Simulation summary

- antiparallel bilayer of GaS on H-MoTe2 midway between AbA BaaB and AbA CbbC stacking, stacking order: bottom → top, anions: uppercase, in-plane lattices: strained to match: LDA (remark: not checked against measurements) energy relative to AbA BaaB stacking 24.70 meV per unit cell, vertical distance between the nearest atomic planes of adjacent layers 3.365 angstrom, out-of-plane potential difference (top minus bottom, in vacuum) 3.4 mV
- bilayer of GaSe-type Ga2SSe (Se-Ga-Ga-S from the bottom) on H-MoTe2 midway between AbA BaaB and AbA CbbC stacking, stacking order: bottom → top, anions: uppercase, in-plane lattices: strained to match: r2SCAN+rVV10 (remark: not checked against measurements) energy relative to AbA BaaB stacking 20.52 meV per unit cell, vertical distance between the nearest atomic planes of adjacent layers 3.585 angstrom, out-of-plane potential difference (top minus bottom, in vacuum) -167.8 mV